Simulation summary

Q: What does rev-vdW-DF2 give for an ordered monolayer of the alcohol C12H26O (R-OH → RO* + H*, R = dodecyl, H* on a surface anion) on unpassivated (10-10) face of wurtzite ZnO (4.47 molecules/nm², 3 per cell) (remark: this kind of calculation missed its lab check; such changes were mostly too negative; protons moved, so the layer isn't quite the equation's product)?
A: The change in work function on coating (the step in the vacuum level, with no band bending) is -0.95 eV.

Q: What does rev-vdW-DF2 give for an ordered monolayer of the phosphonic acid C18H39O3P (R-PO(OH)2 → RPO3H* + H*, R = octadecyl, H* on a surface anion) on bare hexagonal La2O3(0001) (4.99 molecules per nm², 2 per cell) (remark: this kind of calculation missed its lab check; such changes were mostly too negative; protons moved, so the layer isn't quite the equation's product; includes a rearrangement of the surface)?
A: The change in work function on coating (the step in the vacuum level, with no band bending) is 0.20 eV.